Computed values

When the reaction SiHCl3(g) → SiCl3* + H* (dissociative adsorption) at two top atoms that surface each other across a trough (bare Si and bare Si) on H-terminated Si(110) except at the reaction site (surface cell area 1.25 nm²) is calculated with r²SCAN+rVV10, the transition-state interatomic distance of the Si–Si bond made in the reaction is 3.45 Å, the transition-state interatomic distance of the H–Si bond made in the reaction is 1.95 Å, the transition-state interatomic distance of the Si–H bond broken in the reaction is 1.58 Å and the ν_i(TS), lower bound is 620 1/cm.